Simulation summary

nickel silicide NiSi [#62], P bound to the Ni vacancy / RPBE on rescaled r2SCAN geometries (remark: not checked against measurements) / log10 of the vacancies per host atom needed to trap half of the P (100 °C) -24.3 / log10 of the vacancies per host atom needed to trap half of the P (400 °C) -13.7 / log10 of the vacancies per host atom needed to trap half of the P (800 °C) -8.9
Ru [#194], bound vacancy–phosphorus pair / RPBE on rescaled r2SCAN geometries (remark: not checked against measurements; the small cell strains the interstitial, raising its energy) / log10 of the vacancies per host atom needed to trap half of the P (100 °C) -74.8 / log10 of the vacancies per host atom needed to trap half of the P (400 °C) -42.3 / log10 of the vacancies per host atom needed to trap half of the P (800 °C) -27.2
CuAl2 [I4/mcm], P trapped at a vacancy of Al / RPBE on rescaled r2SCAN geometries (remark: not checked against measurements) / log10 of the vacancies per host atom needed to trap half of the P (100 °C) -23.2 / log10 of the vacancies per host atom needed to trap half of the P (400 °C) -13.0 / log10 of the vacancies per host atom needed to trap half of the P (800 °C) -8.3
Al3Sc intermetallic [#221], P bound to the Al vacancy / r²SCAN (remark: not checked against measurements) / log10 of the vacancies per host atom needed to trap half of the P (100 °C) -41.7 / log10 of the vacancies per host atom needed to trap half of the P (400 °C) -23.4 / log10 of the vacancies per host atom needed to trap half of the P (800 °C) -15.0